Simulation summary

| crystal | case | functional | remark | result |
|---|---|---|---|---|
| bare W(100) surface | one impact of a neutral 15 eV He atom, incident along the normal, on a line that passes 0.70 Å from W at the top and 1.57 Å from W 1.5 Å below the top, slab at 0 K | r²SCAN molecular dynamics | not checked against measurements; one trajectory, not a mean | number of ruptured substrate bonds in the final configuration 0.00 |
| bare α-Al2O3(0001) | C atom (in CHO2; bonded to H and 2 O) of reacted HCOOH (split into CHO2 (on Al) and H (on O)), coverage 0.73 per nm² | r²SCAN ΔSCF on r²SCAN+rVV10 geometries | not checked against measurements; other products may be lower; less sure, as electrons probably drifted into a level that the hole pulls down | EB(C 1s) − EB(C 1s of gaseous HCOOH, site bonded to H and 2 O) -2.25 eV; final-state (screening) part of the C 1s shift (relative to C bonded to H and 2 O in gaseous HCOOH) -1.58 eV |
| amorphous HfO2 with 6.7 OH/nm² | reaction O-[C3H9Si]* + Hf(OtBu)4 → O-Hf(OtBu)3* + [C3H9Si]OtBu (Hf(OtBu)4 = tetrakis(tert-butoxo)hafnium) at a full inhibitor layer of (dimethylamino)trimethylsilane (bound by SiMe3(NMe2) + H* → SiC3H9* + C2H7N; 2.5 per nm²), slab cell with a surface area of 1.19 nm² | r²SCAN+rVV10 | not checked against measurements; one patch of a glass that a learned potential made | energy of the transition state with respect to the separated reactants 1.08 eV; reaction energy from the separated reactants to the adsorbed products -0.49 eV; ΔE_rxn (separated reactants → separated products) -0.38 eV |
| Ga0.75Sc0.25N in the NaCl (B1) structure containing 4.17% indium on the metal sites | unstressed, disorder represented by a single Ga34Sc12In2N48 quasirandom cell | LDA | not checked against measurements | cell parameter a 4.274 Å |